Calculations on Cu2Au13 (space group P-1) with HSE06 yield a calculated electronic band gap of 0.00 eV.
With r2SCAN, we obtain for NiCoFe3Mn (space group P4mm) a net magnetization of 2.21 μB/atom.
Calculations on a MnP-type PdSi(110) slab (space group Pnma) (8.7 Å thick film) with HSE06 yield a D(E) averaged from about 0.2 eV below to about 0.2 eV above EF of 0.220 states/eV per atom.
With r2SCAN, we obtain for V2Ti5HfN4 (space group Pm) a ΔHf of -1.32 eV per atom.
With PBEsol, we obtain for an AlB2(11-20) slab (space group P6/mmm) (6.0 Å thick film) a D(E) averaged from about 0.2 eV below to about 0.2 eV above EF of 0.244 states/eV per atom.
Calculations on Zn3CuSc3Si2 (space group P-62m) with r2SCAN yield a D(E) averaged from about 0.2 eV below to about 0.2 eV above EF of 0.254 states/eV per atom.
With PBEsol, we obtain for the neutral Fe vacancy (V_Fe) in FeBaP (space group P4/nmm) (supercell size: 24 atoms, reference: pure elements) an energy of formation of 1.89 eV.
Calculations on a VTiO4(001) slab (space group P21/m) (17.9 Å thick film) with PBEsol yield a net magnetization of 0.17 μB/atom.
Calculations on a PdScY(001) slab (space group Pnma) (8.3 Å thick film) with HSE06 yield a work function of 2.83 eV.
With HSE06, we obtain for an Ag2PO4(001) slab (space group Fddd) (8.9 Å thick film) a calculated electronic band gap of 0.00 eV.
With r2SCAN, we obtain for the neutral Fe vacancy (V_Fe) (site 2 of 3) in Ga2Fe3Mn3 (space group Pmmm) (simulation box of 32 atoms) a D(E) averaged from about 0.4 eV below to about 0.4 eV above EF of 0.612 states/eV per atom, a spin polarization ratio near the Fermi energy of -51.35 %, a total magnetization of the cell of 67.91 Bohr magnetons and a highest spin magnetic moment among all atomic sites of 3.680 Bohr magnetons.
Calculations on Pd substituting for Ag (site 4 of 9) in Au3Ag9Sn4 (space group P3m1) (11.1% Pd) with HSE06 yield a D(E) averaged from about 0.4 eV below to about 0.4 eV above EF of 0.265 states/eV per atom.
Calculations on ordered Mo2.5W0.5Si (space group P-4m2) with PET-OMat-S (machine-learned potential) yield a transverse wave speed cT in a polycrystalline solid of 3.665 km s⁻¹ and a Debye temperature ΘD from the average sound velocity of 494.3 K.
With LDA, we obtain for a Zn dopant on an In site (Zn_In) in InHgCl (space group I4/mmm) (1/10 substitution) a D(E) averaged from about 0.4 eV below to about 0.4 eV above EF of 0.111 states/eV per atom.
With r2SCAN, we obtain for a CuAsTe3(100) slab (space group Cmc21) (8.5 Å thick film) an E_vac − E_VBM of 4.71 eV.
Calculations on an ordered Hf0.5Zr0.5Ag(110) slab (space group P4mm) (4.8 Å thick film) with HSE06 yield a calculated electronic band gap of 0.00 eV.
Calculations on the (100) surface of ScNiCu (space group Cmcm) (3.9 Å film) with r2SCAN+rVV10 yield a D(E) averaged from about 0.2 eV below to about 0.2 eV above EF of 0.653 states/eV per atom.
Calculations on a Na dopant on a Ca site (Na_Ca) in GaCaSrSi (space group Amm2) (1/7 substitution) with PBEsol (remark: doubtful: it relaxed to a cell whose proportions differ from the given one's by over 8%) yield a substitutional energy of 1.07 eV.
Calculations on GaInSc3N5 (space group Imm2) with HSE06 yield an atomic volume of 11.2 A^3/atom.
Calculations on Zn3BeTe2S2 (space group Cmm2) with PBEsol yield a mean bond length at the S site for 4-fold coordination of 2.325 Å.
With PET-OMat-S (machine-learned potential), we obtain for a Sb dopant on a Te site (Sb_Te) in ordered CdS0.6Te0.4 (space group Cm) (1/6 substitution) a substitutional energy of 1.50 eV.
With HSE06, we obtain for a Ru6TaHf5(001) slab (space group Immm) (20.3 Å thick film) a D(E) averaged from about 0.2 eV below to about 0.2 eV above EF of 0.368 states/eV per atom.
Calculations on Co3Fe2Sb4 (space group Cm) with r2SCAN yield a calculated electronic band gap of 0.00 eV.
Calculations on a Ni5Pt4Mn(110) slab (space group P4/m) (8.4 Å thick film) with PBEsol yield a net magnetization of 0.76 μB/atom.
Calculations on S substituting for Br in RbCaBrI2 (space group P21/m) (1 in 6) with r2SCAN+D3(BJ)-ATM (remark: doubtful: the result may have an error that comes from the set-up or the analysis) yield a highest spin magnetic moment among all atomic sites of 0.733 Bohr magnetons.
With LDA, we obtain for a SnGe2(110) slab (space group Imma) (H-passivated thin film, t = 9.9 Å) a calculated electronic band gap of 0.95 eV.
Calculations on the (100) surface of MgSnFeF6 (space group C2) (7.9 Å film) with HSE06 yield a surface energy per unit area of 0.33 J/m².
Calculations on a Co5Ta4(100) slab (space group I4/mmm) (8.0 Å thick film) with HSE06 yield a D(E) averaged from about 0.2 eV below to about 0.2 eV above EF of 0.529 states/eV per atom.
With PBEsol, we obtain for GaCoFeNb (space group F-43m) a D(E) averaged from about 0.4 eV below to about 0.4 eV above EF of 0.662 states/eV per atom, a spin polarization ratio near the Fermi energy of 49.55 %, a highest spin magnetic moment among all atomic sites of 0.576 Bohr magnetons, an E_MCA (positive: easy axis, negative: easy plane) of 0.000 meV/atom, a magnetocrystalline anisotropy energy density (positive for an easy axis) of 0.000 MJ/m³ and an orbital magnetic moment of the most magnetic element of 0.013 Bohr magnetons.
Calculations on a Ru dopant on a Co site (Ru_Co) in Co3Si (space group P63/mmc) (1/18 substitution) with r2SCAN yield a substitutional energy of 0.20 eV.
Calculations on a neutral native P interstitial (P_i) in BPSe4 (space group I-4) (simulation box of 30 atoms) with r2SCAN (remark: doubtful: the run may have ended in a false, metastable or unconverged electronic or spin state) yield a total magnetization of the cell of 0.334 Bohr magnetons and a highest spin magnetic moment among all atomic sites of 0.059 Bohr magnetons.
Calculations on a neutral Ni-on-P antisite (9-fold site) in ScNi6P4 (space group P-6m2) (33-atom cell, from the pure elements) with LDA (remark: doubtful: it includes the strain energy of another functional's geometry) yield an energy of formation of 2.65 eV.